Calculated properties

Compound  Space group  Functional  Bulk modulus K [GPa]
La4Se  P4/nmm, No. 129  r²SCAN+rVV10  36
half-Heusler MgPdSb  -  r²SCAN+rVV10  94
Pd4Al3Ge  R3, No. 146  r²SCAN  161
Ag8MnIn7Te12Se3I  P1  r²SCAN+rVV10  43
Rh2ZrSn  I4/mmm, No. 139  r²SCAN  188
KNaHfGeO5  P2_1, No. 4  r²SCAN+rVV10  92
Nb2PtTe4  C2/m, No. 12  r²SCAN  79
Zr2Mn3Si  P6_3/mmc, No. 194  r²SCAN  87
Sc2PdSb2  R3m, No. 160  r²SCAN+rVV10  88
PaGeTe  I4/mmm, No. 139  r²SCAN  79
CaLa2Ga  P4/mmm  r²SCAN  36
CsBe4As3  P4/mmm, No. 123  r²SCAN+rVV10  52
Sc4Hf3N8  I4/mmm, No. 139  r²SCAN  212
PaV31C31H  C2/m, No. 12  r²SCAN  288
Zr4N5  R-3m, No. 166  r²SCAN  222
MgTiS2  P6_3/mmc, No. 194  r²SCAN  79
Ti3Nb2Ru2  R-3m, No. 166  r²SCAN  190
Cs3V13O28F12  I-43m, No. 217  r²SCAN  19
CdIr2Se4  Fd-3m  r²SCAN  100
ScTaCN  P4/nmm, No. 129  r²SCAN  270
SrCaU2O8  C2/m  r²SCAN  150
Pd4Sn  R-3m  r²SCAN  170
Sc14Sn3N13  R-3m, No. 166  r²SCAN+rVV10  162
Y4GeTe3  Cmmm, No. 65  r²SCAN  64
HfPbBi  Fddd, No. 70  r²SCAN  70
CsHf2Ti4GaSi9Te2  P-4m2, No. 115  r²SCAN+rVV10  98
ordered LiIn2Ga0.5Al0.5Sb2Te2  P-42m, No. 111  r²SCAN+rVV10  37
Zr3Ru4Bi  Im-3m, No. 229  r²SCAN+rVV10  194
Co3GeSi2  P2_1, No. 4  r²SCAN  219
PtRh2S4  C2/m, No. 12  r²SCAN+rVV10  155
KIr3O6  Cmcm  r²SCAN  66
CsCl-type MgRh  -  r²SCAN+rVV10  132